{"formula": "TaV5W6", "sg": "Immm", "case": "(001) surface, 13.0 Å film", "xc": "DFT-PBEsol", "work function Φ [eV]": 4.9}